DFT results

crystal  symmetry  functional  remark  energy of formation [eV per atom]
SrCrF6  No. 166  GGA-PBEsol  -  -3.05
Mo3Rh  No. 223  RPA@r²SCAN  doubtful: it includes the strain energy of another functional's geometry  0.00
Sn2GeCuSe4  Pm  rVV10  -  -0.28
Pd3InSn2  P6/mmm  HSE  doubtful: it includes the strain energy of another functional's geometry  -0.65